DFT results

Task: estimate the OFR2 result for Ti2TaAl3 (Cmmm).
Answer: volume 16 Å³ per atom

Task: estimate the GGA-PBEsol result for MgGa2Se4 (Cmcm).
Answer: bulk modulus 69 GPa

Task: estimate the PBEsol+DMFT result for Mg3Ti4Al (P4/mmm).
Answer: largest lasting moment of a d shell in the paramagnet 0.416 μB, largest instantaneous moment of a d shell 1.838 μB and mass enhancement of the quasiparticles 1.391

Task: estimate the GGA-PBEsol result for GaB2N2P (I-4m2) (remark: doubtful).
Answer: mean electronic relative permittivity 7.635, mean lattice thermal conductivity at 300 K 49.51 W/(m K), lattice thermal conductivity across the c axis at 300 K 58.62 W/(m K), mean lattice thermal conductivity at 300 K with a single isotope of each element 52.53 W/(m K) and long-wavelength refractive index (mean over directions) 2.763